Simulation summary

CoSi$_2$(111) (bare, Si-Co-Si termination), C atom (bonded to H, N and C, and to Si of the surface) of intact adsorbed pyrrole, adsorption density 0.91 nm⁻²
functional: PBEsol ΔSCF on r2SCAN+rVV10 geometries
remark: not checked against measurements
core-level C 1s binding-energy shift (relative to C bonded to H, N and C in gaseous pyrrole, after adding the adsorbate-free surface's work function): -0.16 eV

clean Rh(111) surface, C atom (bonded to O and Co; one of 2 alike) of intact adsorbed dicobalt hexacarbonyl tert-butylacetylene, adsorption density 1.01 nm⁻²
functional: RPBE ΔSCF on r2SCAN+rVV10 geometries
remark: not checked against measurements; at best metastable, as a reacted form is lower
core-level C 1s binding-energy shift (relative to C bonded to O and Co in gaseous CCTBA, after adding the adsorbate-free surface's work function): -1.99 eV

amorphous SiO$_2$ surface with Si-CH$_3$ species at an areal density of 4.1 nm⁻², C atom (in a molecule with no bond to the surface; bonded to 2 H, N and C) of intact adsorbed (3-aminopropyl)triethoxysilane, adsorption density 0.69 nm⁻²
functional: PBEsol ΔSCF on r2SCAN+rVV10 geometries
remark: not checked against measurements; one small patch, and a learned potential made the glass
core-level C 1s binding-energy shift (relative to C bonded to 2 H, N and C in gaseous APTES): -1.05 eV

bare TiN(100), C atom (bonded to 2 H and 2 C; one of 2 alike) of intact adsorbed BuOH, coverage 0.86 per nm²
functional: RPBE ΔSCF on r2SCAN+rVV10 geometries
remark: not checked against measurements; the hole is probably overscreened in this small cell
core-level C 1s binding-energy shift (relative to C bonded to 2 H and 2 C in gaseous BuOH, 1.52 and 1.52 Å from its heavy neighbours, after adding the adsorbate-free surface's work function): -1.34 eV

bare Mo(110), C atom (bonded to H and 2 C, and to Mo of the surface; C-C 1.44 to 1.47 Å, C-surface Mo 2.15 Å) of intact adsorbed thiophene, coverage 0.89 per nm²
functional: r2SCAN ΔSCF on r2SCAN+rVV10 geometries
remark: not checked against measurements; at best metastable, as a reacted form is lower
core-level C 1s binding-energy shift (relative to C bonded to H and 2 C in gaseous thiophene, after adding the adsorbate-free surface's work function): -1.78 eV
initial-state part of the C 1s shift (relative to C bonded to H and 2 C in gaseous thiophene, after adding the adsorbate-free surface's work function): 1.28 eV
final-state (screening) part of the C 1s shift (relative to C bonded to H and 2 C in gaseous thiophene, after adding the adsorbate-free surface's work function): -3.06 eV

clean RuAl(110), C atom (bonded to 3 F and C; one of 2 alike) of intact adsorbed hexafluoroacetylacetone (enol), adsorption density 1.00 nm⁻²
functional: RPBE ΔSCF on r2SCAN+rVV10 geometries
remark: not checked against measurements
core-level C 1s binding-energy shift (relative to C bonded to 3 F and C in gaseous Hhfac, 1.32, 1.34, 1.35 and 1.54 Å from its heavy neighbours, after adding the adsorbate-free surface's work function): -2.46 eV

(100)-oriented Si$_{0.5}$Ge$_{0.5}$ in the 2×1 dimer reconstruction with one chemisorbed H at every dimer atom, C atom (in C2H5; bonded to 3 H and C) of reacted C2H4 (turned into C2H5 (with H from the slab, on Si)), adsorption density 0.82 nm⁻²
functional: HSE06 ΔSCF on r2SCAN+rVV10 geometries
remark: not checked against measurements; one random arrangement of the alloy; other products may be lower
ΔE$_B$(C 1s) relative to C coordinated by 2 H and one C in C$_2$H$_4$ gas: -1.45 eV

zinc-blende ZnS(110), with one H2S for each top Zn, a third of them split into SH and H, C atom (in C6H18HfN3; bonded to 3 H and N; one of 6 alike) of the adsorbed product of the step S-H* + Hf(NMe2)4 → S-Hf(NMe2)3* + HNMe2, adsorption density 0.82 nm⁻²
functional: PBEsol ΔSCF on r2SCAN+rVV10 geometries
remark: not checked against measurements; the surface is metastable, as it has a lower form; the product may have lower forms
C 1s BE shift from C attached to 3 H and one N in TDMAHf vapor: -0.75 eV

F-terminated amorphous Al$_2$O$_3$ (7.2 F nm⁻²), C atom (bonded to 3 H and Si; one of 3 alike) of intact adsorbed SiMe3Cl, adsorption density 0.90 nm⁻²
functional: r2SCAN ΔSCF on r2SCAN+rVV10 geometries
remark: not checked against measurements; one small patch, and a learned potential made the glass; the surface is metastable, as it has a lower form
shift of the carbon 1s binding energy from that of carbon bonded to 3 H and one Si in trimethylsilyl chloride vapour: 0.16 eV
initial-state part of the C 1s shift (relative to C bonded to 3 H and Si in gaseous SiMe3Cl): 0.99 eV
final-state (screening) part of the C 1s shift (relative to C bonded to 3 H and Si in gaseous SiMe3Cl): -0.83 eV

bare β-Si$_3$N$_4$ (0001) surface, C atom (in C2H5Zn; bonded to 2 H, C and Zn, and to Si of the surface) of reacted ZnEt2 (split into C2H5Zn (on N and Si) and C2H5 (on Si)), adsorption density 0.67 nm⁻²
functional: HSE06 ΔSCF on r2SCAN+rVV10 geometries
remark: not checked against measurements; the surface is metastable, as it has a lower form; other products may be lower
core-level C 1s binding-energy shift (relative to C bonded to 2 H, C and Zn in gaseous ZnEt2): 0.80 eV

clean W(110) surface, C atom (in C2H5Zn; bonded to 3 H and C) of reacted ZnEt2 (split into C2H5Zn (on W) and C2H5 (on W)), adsorption density 0.88 nm⁻²
functional: PBEsol ΔSCF on r2SCAN+rVV10 geometries
remark: not checked against measurements; other products may be lower; a charge-transfer final state, so the main line may lie higher
C 1s binding energy shift relative to C bonded to 3 H and C in gas-phase diethylzinc, after adding the work function of the adsorbate-free surface: -1.19 eV

clean MgO(100), C atom (bonded to 2 H, N and C; one of 4 alike) of intact adsorbed Zr(NEtMe)4, adsorption density 0.71 nm⁻²
functional: HSE06 ΔSCF on r2SCAN+rVV10 geometries
remark: not checked against measurements
core-level C 1s binding-energy shift (relative to C bonded to 2 H, N and C in gaseous Zr(NEtMe)4): -0.71 eV

bare Cu(111), C atom (bonded to H, N and C; one of 2 alike) of intact adsorbed pyridine, coverage 1.14 per nm²
functional: PBEsol ΔSCF on r2SCAN+rVV10 geometries
remark: not checked against measurements
core-level C 1s binding-energy shift (relative to C bonded to H, N and C in gaseous pyridine, after adding the adsorbate-free surface's work function): -1.18 eV

SiO$_2$ on 4H-SiC(0001) and (000-1), C atom (bonded to 1 O at 1.49 Å and 3 Si at 1.86 to 1.95 Å; 0.7 Å into the 4H-SiC from the interface at the C face (000-1) of 4H-SiC) in a stack
functional: r2SCAN ΔSCF on HSE06 geometries
remark: atoms' shifts narrowly missed their lab check; one small model of the interface
ΔBE(C 1s) vs. the 4H-SiC interior mean: 1.72 eV

clean Ir(111) surface, C atom (in C2H6ClSi; bonded to 3 H and Si; one of 2 alike) of reacted SiMe2Cl2 (split into C2H6ClSi (on Ir) and Cl (on Ir)), adsorption density 0.98 nm⁻²
functional: RPBE ΔSCF on r2SCAN+rVV10 geometries
remark: not checked against measurements; other products may be lower
core-level C 1s binding-energy shift (relative to C bonded to 3 H and Si in gaseous SiMe2Cl2, after adding the adsorbate-free surface's work function): -1.63 eV

4H-SiC, oxygen interstitial neighboring arsenic at the silicon position, 4H polytype, charge +1, on the Si site with 4 C at 1.88 to 1.89 Å and the C site with 4 Si at 1.88 to 1.90 Å, atom: C with 1 O at 1.38 Å, 2 Si at 1.85 to 1.89 Å and 1 As at 1.89 Å, 1.4 Å from the defect
functional: PBEsol ΔSCF on r2SCAN geometries
remark: such values missed their lab check
C 1s core-level shift relative to the same site in the perfect crystal: 2.13 eV
C 1s core-level shift with respect to the site-averaged pristine bulk value: 2.10 eV

Ru(0001)-(2×2) with 0.25 ML of O in hcp sites, C atom (bonded to 3 H and S) of intact adsorbed MeSH, adsorption density 0.99 nm⁻²
functional: PBEsol ΔSCF on r2SCAN+rVV10 geometries
remark: not checked against measurements
core-level C 1s binding-energy shift (relative to C bonded to 3 H and S in gaseous MeSH, after adding the adsorbate-free surface's work function): -1.55 eV

hydroxylated monoclinic HfO2(-111), with 2.3 terminal OH and 2.3 bridging OH per nm², C atom (bonded to 2 H, C and Al, and to Hf of the surface) of intact adsorbed AlEt3, coverage 0.76 per nm²
functional: r2SCAN ΔSCF on r2SCAN+rVV10 geometries
remark: not checked against measurements; a bond of the surface opens
C 1s chemical shift referenced to C attached to 2 H, C and Al in triethylaluminum (TEA) vapor: -0.69 eV
initial-state part of the C 1s shift (relative to C bonded to 2 H, C and Al in gaseous AlEt3): 0.71 eV
final-state (screening) part of the C 1s shift (relative to C bonded to 2 H, C and Al in gaseous AlEt3): -1.40 eV

clean Si(100)-p(2×2) with buckled dimers, C atom (in C4H10AlO; bonded to 3 H and C; one of 2 alike) of reacted AlMe2(OiPr) (split into C4H10AlO (on Si) and CH3 (on Si)), adsorption density 0.85 nm⁻²
functional: r2SCAN ΔSCF on r2SCAN+rVV10 geometries
remark: not checked against measurements; other products may be lower
chemical shift of the C 1s binding energy against C with 3 H and one C as neighbours in the free AlMe2(OiPr) molecule: 0.13 eV
initial-state part of the C 1s shift (relative to C bonded to 3 H and C in gaseous AlMe2(OiPr)): 1.68 eV
final-state (screening) part of the C 1s shift (relative to C bonded to 3 H and C in gaseous AlMe2(OiPr)): -1.55 eV

clean wz-ZnO(10$\bar{1}$0) surface, C atom (in C9H24HfN3; bonded to 3 H and C; one of 3 alike) of the adsorbed product of the step Hf(NEtMe)4 → Hf(NEtMe)3* + NEtMe*, adsorption density 0.75 nm⁻²
functional: HSE06 ΔSCF on r2SCAN+rVV10 geometries
remark: not checked against measurements; the product may have lower forms
C 1s binding energy shift relative to C bonded to 3 H and one C in gas-phase Hf(NEtMe)4: -0.02 eV

clean GaN(10$\bar{1}$0), C atom (in CH3; bonded to 3 H, and to N of the surface) of reacted InMe3 (split into CH3In (on Ga and N), CH3 (on N) and CH3 (on Ga)), adsorption density 1.01 nm⁻²
functional: PBEsol ΔSCF on r2SCAN+rVV10 geometries
remark: not checked against measurements; other products may be lower
C 1s core-level shift (CLS) referenced to C with 3 H and one In as bonded neighbors in the free TMIn molecule: 1.22 eV

hydroxylated monoclinic ZrO2(-111), with 4.5 bridging OH per nm², C atom (in C9H24HfN3; bonded to 3 H and N; one of 3 alike) of the adsorbed product of the step O-H* + Hf(NEtMe)4 → O-Hf(NEtMe)3* + HNEtMe, coverage 0.75 per nm²
functional: r2SCAN ΔSCF on r2SCAN+rVV10 geometries
remark: not checked against measurements; the product may have lower forms
C 1s core-electron binding energy (CEBE) relative to that of C with 3 H and one N as bonded neighbors in the free TEMAH molecule: -0.46 eV
initial-state contribution to the C 1s core-level shift relative to C bonded to 3 H and N in gas-phase Hf(NEtMe)4: 0.30 eV
C 1s core-level shift (final-state part only) vs. C bonded to 3 H and N in gas-phase tetrakis(ethylmethylamino)hafnium: -0.76 eV